Computed values

cubic MgGa₁₂ [Im3̄], neutral magnesium-on-gallium antisite defect (Mg_Ga), supercell of 26 atoms, under magnesium-rich conditions / OFR2 (remark: doubtful: it includes the strain energy of another functional's geometry) / formation energy -0.3 eV
tetragonal La₂Pd₅Ge₂ [P4/mmm], neutral germanium-on-palladium antisite defect (Ge_Pd) (14-fold site), 36-atom cell, chemical potentials of the pure elements / r2SCAN+SOC (remark: doubtful: it includes the strain energy of another functional's geometry) / formation energy 0.8 eV
La4NiGa3 [Pmm2], neutral La vacancy (17-fold site), 32-atom cell, from the pure elements / vdW-DF2 (remark: doubtful: it includes the strain energy of another functional's geometry) / formation energy 1.8 eV
Ba2AuGa3Ge4 [P-4m2], neutral Au-on-Ga antisite (5-fold site), 40-atom cell, from the pure elements / r2SCAN+SOC (remark: doubtful: it includes the strain energy of another functional's geometry) / formation energy -0.6 eV